Simulation summary

| formula | space group | system | functional | remark | result |
|---|---|---|---|---|---|
| Sr3Si2As4 | C2/c | C on As's site, site 8f at 0.25 0.2 0.28 | r²SCAN+rVV10 with HSE06 band edges | further charges may be stable | number of unpaired electrons (q = 0) 1; number of unpaired electrons (q = -1) 0.00 |
| S2Zr9 | I4_1/amd | neutral Zr vacancy, Zr-rich environment, lattice site 16h, frac. coords 0 0.1 0.3 | r²SCAN | - | formation energy of the unrelaxed defect 2.93 eV; ΔM_tot 0.0 Bohr magnetons |
| (101)-oriented trirutile Al2O6Te surface | - | O termination above Al, O, O and Te, from the bulk band edges | HSE | - | valence band maximum below the vacuum level 8.24 eV |
| 2H-Se2W | - | Fe substitutional on W | r²SCAN+rVV10 with HSE06 band edges | - | (2-/3-) CTL above the VBM 1.50 eV; (2-/3-) CTL below the CBM 0.00 eV |
| TaRuPd2 | P4/mmm | (001) surface, ending in half a plane of Pd over TaRu | r²SCAN | - | surface energy 2.34 J m⁻² |
| (001)-oriented Hf3S6Sc surface | C2/m | Hf termination above 3 S and, on the other side, 3 S termination above ScHf2 | r²SCAN | - | surface energy averaged over both terminations 0.82 J m⁻²; directionally averaged mean tensile surface stress f -0.7 N/m |
| CaNiZnSi2 | I-4m2 | (001) surface, ending in half a plane of Ca over Si | r²SCAN | - | scalar surface stress ½ Tr f (positive if tensile) 0.0 N/m |
| (110)-oriented Bi2Nb2O9Sr surface | Cmc2_1 | O termination above Bi, O and NbO | r²SCAN | - | filled surface-state level above Ev 0.63 eV; energy separation of unfilled surface states below the conduction-band bottom 0.14 eV; scalar surface stress ½ Tr f (positive if tensile) -0.7 N/m |
| (111)-oriented B12H12Rb2 surface | Fm-3 | 3 H termination above Rb, from the bulk band edges | HSE | - | valence band maximum below the vacuum level 7.47 eV |
| ScTe4Ti | P2/m | - | r²SCAN+rVV10 | - | bulk interlayer spacing 6.55 Å; minimum interlayer atom–atom distance 3.82 Å |
| (100)-oriented half-Heusler FeSbV surface | - | half a plane of Fe termination above VSb | r²SCAN | - | work function Φ 3.59 eV |
| stannite Cu2ZnGeSe4 | I-42m | Cu and Zn on each other's sites, charge: 0 | r²SCAN | - | energy cost of swapping two nearby atoms 0.11 eV |